With PBE0-D3(BJ)//ωB97X-D3(BJ), we obtain for the gas-phase dissociative electron attachment e⁻ + InMe2(CF3) → InMe(CF3)⁻ + CH3 (remark: not checked against measurements) a thermochemical threshold Eth(0 K) of 0.66 eV. Calculations on the gas-phase ion-pair formation e⁻ + tBu → CMe2⁺ + CH3⁻ + e⁻ (parent molecule: tert-butyl radical) with PBE0-D3(BJ)//ωB97X-D3(BJ) (remark: not checked against measurements) yield a thermochemical threshold Eth(0 K) of 11.58 eV. With r²SCAN-D4//ωB97X-D3(BJ), we obtain for the gas-phase electron-impact dissociative ionization e + GaHFCl → GaHCl⁺ + F + 2e (remark: not checked against measurements) a thermochemical threshold Eth(0 K) of 13.04 eV. With CCSD(T)//ωB97X-D3(BJ), we obtain for the gas-phase dissociative ionization e⁻ + AsF5 → AsF4 + F⁺ + 2 e⁻ (remark: not checked against measurements) a thermochemical threshold Eth(0 K) of 21.89 eV. Calculations on the gas-phase electron-impact dissociative ionization PtCl(CO) + e⁻ → CO⁺ + PtCl + 2e⁻ with PBE0-D3(BJ)//ωB97X-D3(BJ) (remark: not checked against measurements) yield a thermochemical threshold Eth(0 K) of 16.81 eV. Calculations on the polar dissociation of an isolated NbO2Cl molecule to NbOCl⁺ and O⁻ by electron impact with CCSD(T)//ωB97X-D3(BJ) (remark: not checked against measurements; some of this molecule's thresholds have a large triples correction) yield a thermochemical threshold Eth(0 K) of 13.32 eV. Calculations on electron-impact production of Cl⁺ from gaseous PtCl with neutral Pt and 2 free electrons in the final state with B2GP-PLYP-D3(BJ)//ωB97X-D3(BJ) (remark: not checked against measurements; a ground state's spin is unsure) yield a thermochemical threshold Eth(0 K) of 16.14 eV. With B2GP-PLYP-D3(BJ)//ωB97X-D3(BJ), we obtain for the gas-phase electron-impact dissociative ionization Mo(C2H4)(CO)2 + e⁻ → C2H4⁺ + Mo(CO)2 + 2e⁻ (remark: not checked against measurements; a ground state's spin is unsure) a thermochemical threshold Eth(0 K) of 12.37 eV. Calculations on fragmentation of a free AuH molecule into atomic gold and the H⁻ anion upon electron capture with CCSD(T)//ωB97X-D3(BJ) (remark: not checked against measurements) yield a thermochemical threshold Eth(0 K) of 2.38 eV. Calculations on the gas-phase dissociative electron attachment e⁻ + Al(iBu)Cl2 → AlCl2⁻ + iBu with B2GP-PLYP-D3(BJ)//ωB97X-D3(BJ) (remark: not checked against measurements) yield a thermochemical threshold Eth(0 K) of 1.12 eV. With B2GP-PLYP-D3(BJ)//ωB97X-D3(BJ), we obtain for the gas-phase dissociative electron attachment e⁻ + GeCl3 → GeCl2 + Cl⁻ (remark: not checked against measurements) a thermochemical threshold Eth(0 K) of -1.60 eV. Calculations on the gas-phase dissociative electron attachment e⁻ + AlMe2Ph → AlMePh⁻ + CH3 with B2GP-PLYP-D3(BJ)//ωB97X-D3(BJ) (remark: not checked against measurements) yield a thermochemical threshold Eth(0 K) of 2.45 eV. With CCSD(T)//ωB97X-D3(BJ), we obtain for the polar dissociation of an isolated PbOCl2 molecule to PbCl2⁺ and O⁻ by electron impact (remark: not checked against measurements) a thermochemical threshold Eth(0 K) of 9.64 eV. With r²SCAN-D4//ωB97X-D3(BJ), we obtain for the gas-phase dissociative electron attachment e⁻ + SiH3(OtBu) → SiH2(OtBu)⁻ + H (remark: not checked against measurements) a thermochemical threshold Eth(0 K) of 2.62 eV. Calculations on the gas-phase dissociative ionization e⁻ + Mo(iPr)F5 → Mo(iPr)F4 + F⁺ + 2 e⁻ with B2GP-PLYP-D3(BJ)//ωB97X-D3(BJ) (remark: not checked against measurements) yield a thermochemical threshold Eth(0 K) of 20.72 eV. With B2GP-PLYP-D3(BJ)//ωB97X-D3(BJ), we obtain for the gas-phase dissociative ionization e⁻ + Ga(C5Me5)Me → GaMe⁺ + C5Me5 + 2 e⁻ (remark: not checked against measurements) a thermochemical threshold Eth(0 K) of 8.99 eV.